At the harmonic transition-state theory on rev-vdW-DF2 level, the decomposition of adsorbed SiH2OC(CH3)(CHC(CH3)(O)) to adsorbed SiHOC(CH3)(CHC(CH3)(O)) and an adsorbed hydrogen atom on the silicon-terminated (011) surface of RhSi in the MnP structure (indexed with b < a < c) (remark: this method missed its lab check on barriers) shows a log10 of the forward rate constant in s⁻¹ (200 °C) of 11.5, a log10 of the forward rate constant in s⁻¹ (300 °C) of 11.8, a log10 of the forward rate constant in s⁻¹ (400 °C) of 12.1 and a log10 of the backward rate constant in s⁻¹ (300 °C, per site at unit coverages) of 10.2.
According to harmonic transition-state theory on rev-vdW-DF2, the reaction Ru(tmm)(CO)3* → Ru(CO)3* + tmm* on Ru(0001) precovered with 3.8 NH per nm² (1.59 nm² cell, tmm: trimethylenemethane) (remark: this method missed its lab check on clean surfaces' barriers; an adsorbed state may be short-lived; the barrier may be too high, as the path starts above the reactants' lowest state; DFT didn't follow the whole path; may be too fast, as any rise to the separated fragments isn't counted) has a log10 of the forward rate constant in s⁻¹ (200 °C) of 4.1, a log10 of the forward rate constant in s⁻¹ (300 °C) of 5.6 and a log10 of the forward rate constant in s⁻¹ (400 °C) of 6.7.
At the harmonic transition-state theory on rev-vdW-DF2 level, the reaction ScCp2Cl* → Sc(cyclo[CCHCHCHCH])CpCl* + H* on Al/Sc-terminated Al3Sc(111) (remark: this method missed its lab check on barriers) shows a log10 of the forward rate constant in s⁻¹ (200 °C) of 7.9, a log10 of the forward rate constant in s⁻¹ (300 °C) of 8.7, a log10 of the forward rate constant in s⁻¹ (400 °C) of 9.3, a log10 of the backward rate constant in s⁻¹ (300 °C, per site at unit coverages) of -0.1 and a log10 of the reaction probability per collision from the gas (300 °C) of 0.0.
At the harmonic transition-state theory on r²SCAN+rVV10//rev-vdW-DF2 level, SiClI* -> SiCl* + I* on PtSi(011) with Si termination, in the b < a < c setting (remark: the same calculation in rev-vdW-DF2 missed its lab check on barriers) shows a log10 of the forward rate constant in s⁻¹ (200 °C) of 12.0, a log10 of the forward rate constant in s⁻¹ (300 °C) of 12.1, a log10 of the forward rate constant in s⁻¹ (400 °C) of 12.2 and a log10 of the backward rate constant in s⁻¹ (300 °C, per site at unit coverages) of 6.5.
According to harmonic transition-state theory on RPBE//rev-vdW-DF2, AlHF2* → AlHF* + F* on Mo(110) (remark: a bond is so stretched that an adsorbate may be little more than its pieces) has a log10 of the forward rate constant in s⁻¹ (200 °C) of 6.3, a log10 of the forward rate constant in s⁻¹ (300 °C) of 7.5 and a log10 of the forward rate constant in s⁻¹ (400 °C) of 8.3.
At the harmonic transition-state theory on RPBE//rev-vdW-DF2 level, H loss from CH2* to give CH* and H* on the Si-terminated (111) facet of CoSi2 already carrying 16.1 Si adatoms per nm² (1.12 nm² surface supercell) shows a log10 of the forward rate constant in s⁻¹ (200 °C) of -3.9, a log10 of the forward rate constant in s⁻¹ (300 °C) of -0.9, a log10 of the forward rate constant in s⁻¹ (400 °C) of 1.3 and a log10 of the backward rate constant in s⁻¹ (300 °C, per site at unit coverages) of 4.6.
According to harmonic transition-state theory on RPBE//rev-vdW-DF2, H loss from SiH3OC(CH3)(CHC(CH3)(O))* to form SiH2OC(CH3)(CHC(CH3)(O))* + H* on IrSi(011) (Si-terminated, axis convention b < a < c) (remark: a lower, chelated state may have been missed; the saddle has no imaginary mode on a rigid slab; it probably has a faster way to split; the saddle is mainly another motion than the bond's breaking) has a log10 of the forward rate constant in s⁻¹ (200 °C) of 12.0, a log10 of the forward rate constant in s⁻¹ (300 °C) of 12.0 and a log10 of the forward rate constant in s⁻¹ (400 °C) of 12.0.
According to harmonic transition-state theory on rev-vdW-DF2, RhCl(CO)2* dissociation into RhCl(CO)* and CO* on O-precovered Rh(111) (6.0 O/nm²) (1.01 nm² surface supercell) (remark: this method missed its lab check on clean surfaces' barriers; the barrier may be too high, as the path starts above the reactants' lowest state; may be too fast, as any rise to the separated fragments isn't counted) has a log10 of the forward rate constant in s⁻¹ (200 °C) of 9.8, a log10 of the forward rate constant in s⁻¹ (300 °C) of 10.3, a log10 of the forward rate constant in s⁻¹ (400 °C) of 10.6 and a log10 of the reaction probability per collision from the gas (300 °C, if the layer doesn't block it) of 0.0.
According to harmonic transition-state theory on RPBE//rev-vdW-DF2, CH3N(CH3)CHCH2(ads) → CH3N(CH3)CCH2(ads) + H(ads) on NiAl(110) with mixed Al/Ni termination (remark: the reactant is unbound in this method, so this means little) has a log10 of the forward rate constant in s⁻¹ (200 °C) of 3.2, a log10 of the forward rate constant in s⁻¹ (300 °C) of 5.0 and a log10 of the forward rate constant in s⁻¹ (400 °C) of 6.3.
According to harmonic transition-state theory on r²SCAN+rVV10//rev-vdW-DF2, the surface reaction SiBrCH3_ads → CH3_ads + SiBr_ads on NbSi2(10-12), Si termination (remark: the same calculation in rev-vdW-DF2 missed its lab check on barriers) has a log10 of the forward rate constant in s⁻¹ (200 °C) of 0.4, a log10 of the forward rate constant in s⁻¹ (300 °C) of 2.5, a log10 of the forward rate constant in s⁻¹ (400 °C) of 4.0 and a log10 of the backward rate constant in s⁻¹ (300 °C, per site at unit coverages) of -2.1.
According to harmonic transition-state theory on RPBE//rev-vdW-DF2, Ir(CH2CHCH2)(CO)3* → Ir(CH2CHCH2)(CO)2* + CO* on Ir(111) (remark: a bond is so stretched that an adsorbate may be little more than its pieces; a ligand is bound by another atom than usual; it probably has a faster way to split) has a log10 of the forward rate constant in s⁻¹ (200 °C) of 13.0, a log10 of the forward rate constant in s⁻¹ (300 °C) of 13.1 and a log10 of the forward rate constant in s⁻¹ (400 °C) of 13.1.
According to harmonic transition-state theory on rev-vdW-DF2, the reaction Ti(CH3CH(CH3)O)(NH3)* → Ti(CH3CH(CH3)O)* + NH3* on N/Ti-terminated TiN(100) (remark: this method missed its lab check on barriers) has a log10 of the forward rate constant in s⁻¹ (200 °C) of 4.7, a log10 of the forward rate constant in s⁻¹ (300 °C) of 6.1, a log10 of the forward rate constant in s⁻¹ (400 °C) of 7.0 and a log10 of the backward rate constant in s⁻¹ (300 °C, per site at unit coverages) of 9.8.
According to harmonic transition-state theory on rev-vdW-DF2, the surface reaction Ni(CH2CHCH2)* + H* → Ni* + CH3CHCH2* on the Si-terminated NiSi2(111) surface (remark: this method missed its lab check on barriers; the saddle is only one stage's, and another may be higher; DFT didn't follow the whole path) has a log10 of the forward rate constant in s⁻¹ (200 °C, per site at unit coverages) of -8.1, a log10 of the forward rate constant in s⁻¹ (300 °C, per site at unit coverages) of -4.4, a log10 of the forward rate constant in s⁻¹ (400 °C, per site at unit coverages) of -1.7 and a log10 of the backward rate constant in s⁻¹ (300 °C, per site at unit coverages) of -2.3.
According to harmonic transition-state theory on rev-vdW-DF2, the reaction SiCl* → Cl* + Si* on Ru/Si-terminated CsCl-type RuSi(110) (remark: this method missed its lab check on barriers) has a log10 of the forward rate constant in s⁻¹ (200 °C) of 3.9, a log10 of the forward rate constant in s⁻¹ (300 °C) of 5.4, a log10 of the forward rate constant in s⁻¹ (400 °C) of 6.5 and a log10 of the backward rate constant in s⁻¹ (300 °C, per site at unit coverages) of 11.2.
According to harmonic transition-state theory on RPBE//rev-vdW-DF2, Br* + NH3* → HBr* + NH2* on Si-terminated C54-structured TiSi2(111) has a log10 of the forward rate constant in s⁻¹ (200 °C, per site at unit coverages) of 2.0, a log10 of the forward rate constant in s⁻¹ (300 °C, per site at unit coverages) of 3.8, a log10 of the forward rate constant in s⁻¹ (400 °C, per site at unit coverages) of 5.1 and a log10 of the backward rate constant in s⁻¹ (300 °C, per site at unit coverages) of 8.9.
At the harmonic transition-state theory on RPBE//rev-vdW-DF2 level, splitting of chemisorbed HCHO into adsorbed CH2 and an oxygen adatom on Si-terminated Mo3Si(110) shows a log10 of the forward rate constant in s⁻¹ (200 °C) of 5.5, a log10 of the forward rate constant in s⁻¹ (300 °C) of 6.8, a log10 of the forward rate constant in s⁻¹ (400 °C) of 7.7, a log10 of the backward rate constant in s⁻¹ (300 °C, per site at unit coverages) of 0.6 and a log10 of the reaction probability per collision from the gas (300 °C) of -5.1.
According to harmonic transition-state theory on r²SCAN+rVV10//rev-vdW-DF2, AlH(CH3)Cl(ads) → Al(CH3)Cl(ads) + H(ads) on IrAl(110) with mixed Al/Ir termination (remark: the same calculation in rev-vdW-DF2 missed its lab check on barriers; a bond is so stretched that an adsorbate may be little more than its pieces; no saddle was found on the path) has a log10 of the forward rate constant in s⁻¹ (200 °C) of 11.3, a log10 of the forward rate constant in s⁻¹ (300 °C) of 11.7 and a log10 of the forward rate constant in s⁻¹ (400 °C) of 12.0.
According to harmonic transition-state theory on optB88-vdW//rev-vdW-DF2, the reaction TiCl* + H* → Ti* + HCl* on Si-terminated TiSi(210) (axes b < c < a) (remark: the same calculation in rev-vdW-DF2 missed its lab check on barriers; no saddle was found on the path) has a log10 of the forward rate constant in s⁻¹ (200 °C, per site at unit coverages) of -11.8, a log10 of the forward rate constant in s⁻¹ (300 °C, per site at unit coverages) of -7.0, a log10 of the forward rate constant in s⁻¹ (400 °C, per site at unit coverages) of -3.7 and a log10 of the backward rate constant in s⁻¹ (300 °C, per site at unit coverages) of 12.3.
At the harmonic transition-state theory on rev-vdW-DF2 level, cleavage of AlH(CH3)2Br* into AlH(CH3)Br* and CH3* on γ-TiAl(110) terminated by Al (remark: this method missed its lab check on barriers; a bond is so stretched that an adsorbate may be little more than its pieces; further bonds break past the saddle) shows a log10 of the forward rate constant in s⁻¹ (200 °C) of 9.3, a log10 of the forward rate constant in s⁻¹ (300 °C) of 10.0 and a log10 of the forward rate constant in s⁻¹ (400 °C) of 10.4.
At the harmonic transition-state theory on rev-vdW-DF2 level, the reaction Ni(Me-amd)* → Ni* + Me-amd* on Ni-terminated δ-Ni2Si(100) (axes b < a < c) (Me-amd: N,N'-dimethylacetamidinate) (remark: this method missed its lab check on barriers) shows a log10 of the forward rate constant in s⁻¹ (200 °C) of 8.8, a log10 of the forward rate constant in s⁻¹ (300 °C) of 9.5, a log10 of the forward rate constant in s⁻¹ (400 °C) of 10.0 and a log10 of the backward rate constant in s⁻¹ (300 °C, per site at unit coverages) of 10.2.
At the harmonic transition-state theory on rev-vdW-DF2 level, the elementary step H2O* + Cl* → HCl* + OH* on hexagonal MoSi2(10-11) with Si termination (remark: this method missed its lab check on barriers) shows a log10 of the forward rate constant in s⁻¹ (200 °C, per site at unit coverages) of 8.4, a log10 of the forward rate constant in s⁻¹ (300 °C, per site at unit coverages) of 9.1, a log10 of the forward rate constant in s⁻¹ (400 °C, per site at unit coverages) of 9.5 and a log10 of the backward rate constant in s⁻¹ (300 °C, per site at unit coverages) of 10.1.
According to harmonic transition-state theory on rev-vdW-DF2, the reaction Co(CO)(NO)* → Co(NO)* + CO* on Co/Si-terminated CoSi(100) (remark: this method missed its lab check on barriers) has a log10 of the forward rate constant in s⁻¹ (200 °C) of 9.2, a log10 of the forward rate constant in s⁻¹ (300 °C) of 10.0, a log10 of the forward rate constant in s⁻¹ (400 °C) of 10.5 and a log10 of the backward rate constant in s⁻¹ (300 °C, per site at unit coverages) of 10.7.
According to harmonic transition-state theory on rev-vdW-DF2, the reaction AlH(N(CH3)2)2* → AlH(N(CH3)2)* + N(CH3)2* on Al-terminated θ-CuAl2(001) (remark: this method missed its lab check on barriers) has a log10 of the forward rate constant in s⁻¹ (200 °C) of 8.2, a log10 of the forward rate constant in s⁻¹ (300 °C) of 9.2, a log10 of the forward rate constant in s⁻¹ (400 °C) of 9.9, a log10 of the backward rate constant in s⁻¹ (300 °C, per site at unit coverages) of 10.1 and a log10 of the reaction probability per collision from the gas (300 °C) of 0.0.
At the harmonic transition-state theory on optB88-vdW//rev-vdW-DF2 level, HCN* → CN* + H* on Ni(111) (remark: the same calculation in rev-vdW-DF2 missed its lab check on barriers) shows a log10 of the forward rate constant in s⁻¹ (200 °C) of 3.6, a log10 of the forward rate constant in s⁻¹ (300 °C) of 5.5, a log10 of the forward rate constant in s⁻¹ (400 °C) of 6.8, a log10 of the backward rate constant in s⁻¹ (300 °C, per site at unit coverages) of 5.0 and a log10 of the reaction probability per collision from the gas (300 °C) of 0.0.
At the harmonic transition-state theory on RPBE//rev-vdW-DF2 level, the reaction Ru(CH3C(O)CC(CH3)O)(acac)2* → Ru(acac)2* + CH3C(O)CC(CH3)O* on Al-terminated RuAl(100) (acac: acetylacetonate) (remark: close to its periodic image, so may depend on the cell's size) shows a log10 of the forward rate constant in s⁻¹ (200 °C) of 11.2, a log10 of the forward rate constant in s⁻¹ (300 °C) of 11.9 and a log10 of the forward rate constant in s⁻¹ (400 °C) of 12.3.
According to harmonic transition-state theory on optB88-vdW//rev-vdW-DF2, splitting of chemisorbed Al(CH3)Br2 into adsorbed Al(CH3)Br and a bromine adatom on Al-terminated Al3Ti(110) (remark: the same calculation in rev-vdW-DF2 missed its lab check on barriers) has a log10 of the forward rate constant in s⁻¹ (200 °C) of 11.1, a log10 of the forward rate constant in s⁻¹ (300 °C) of 11.4, a log10 of the forward rate constant in s⁻¹ (400 °C) of 11.6, a log10 of the backward rate constant in s⁻¹ (300 °C, per site at unit coverages) of 12.3 and a log10 of the reaction probability per collision from the gas (300 °C) of 0.0.